[optB88-vdW] Hg2MnZnS2Se2 in Cm (remark: not the ground state; doubtful: it includes the strain energy of another functional's geometry): E_mix (ref. HgZnSSe and HgMnSSe, both Cm) = -8.751 meV atom⁻¹